{"compound": "clean ruthenium (0001) versus OH-terminated amorphous SiO2 (4.1 OH/nm²)", "system": "initial uptake of tricarbonyl(trimethylenemethane)ruthenium after the inhibitor 2,2,6,6-tetramethyl-3,5-heptanedione (enol) (100 Pa; a layer with a one-molecule gap in each cell wherever it stays), precursor partial pressure 10 Pa", "method": "transition-state theory on rev-vdW-DF2//r²SCAN+rVV10 (no better than guessing on published processes)", "remark": "this method missed its lab check on sticking probabilities; first steps on ideal surfaces, not a film's selectivity; one patch of a glass that a learned potential made; the reference surface relaxed to a lower form; the slab has a lower form; this approach missed its lab check on selectivity; uptake on Ru(0001) is rough; uptake on SiO2 may be too low", "log10 of the uptake rate on Ru(0001) over that on SiO2 (150 °C)": 8.7}